First-principles data

Sr2RhZn (Amm2) was studied in PBEsol, where its ν_VRH equals 0.265, its polycrystalline P-wave velocity equals 3.341 km s⁻¹, its polycrystalline shear wave velocity equals 1.889 km s⁻¹ and its Debye characteristic temperature from elastic data equals 208.1 K.
AlP (P-6m2) was studied in BLYP, where its density of states within about 0.2 eV of the Fermi energy equals 0.315 states/eV per atom, its Fermi velocity averaged over the Fermi surface equals 10.78 10⁵ m/s and its E − EZB equals 701.6 meV per atom.
Within PBEsol, TiPTe (Immm) is found to have a density of states within about 0.2 eV of the Fermi energy of 0.110 states/eV per atom, a Hill-averaged shear modulus GH of 87.74 GPa, a VRH-averaged elastic modulus E of 206.3 GPa, a ν_VRH of 0.176, a polycrystalline P-wave velocity of 5.957 km s⁻¹ and a polycrystalline shear wave velocity of 3.737 km s⁻¹.
Within HISS, Zr2TaSn (Cmcm) is found to have a density of states within about 0.2 eV of the Fermi energy of 0.632 states/eV per atom.
Within MS-B86bl, YLu3Co4 (Cm) (remark: doubtful: it includes the strain energy of another functional's geometry) is found to have a ΔEf of -0.15 eV per atom.
Within PBEsol+D3, ordered Ba0.2Sr0.8Te (C2/m) is found to have a ΔEf of -1.87 eV per atom.
NbPtPd4 (P2/m) was studied in HSE06, where its density of states within about 0.4 eV of the Fermi energy equals 0.450 states/eV per atom.
CoS (P63/mmc) (on the lattice of TaS) was studied in HSE06, where its calculated Eg equals 0.00 eV.